At the PBE level, KAlNb2O6 (P4/mmm) (on the lattice of KScNb2O6) shows a ⟨dNN⟩ of 2.163 Å and an average of the 12 shortest interatomic distances from the Al site of 2.822 Å. At the PBE level, Tl2Al2SO3 (R-3m) (on the lattice of Cs2Al2SO3) shows a ⟨dNN⟩ of 2.252 Å and an average of the 23 shortest interatomic distances from the Tl site of 3.780 Å. At the PBE level, NaLiTaNbO6 (R3) (+3.6% uniaxial strain along [0001], other dimensions held) shows a ⟨dNN⟩ of 1.972 Å, a minimum first-shell distance around O of 1.890 Å and a distance from O to its farthest first-shell neighbor of 2.166 Å. According to PBEsol, Pd3Fe (Pm-3m) (on the lattice of Co3Fe) has a ⟨dNN⟩ of 2.466 Å and an average of the 12 shortest interatomic distances from the Pd site of 2.466 Å.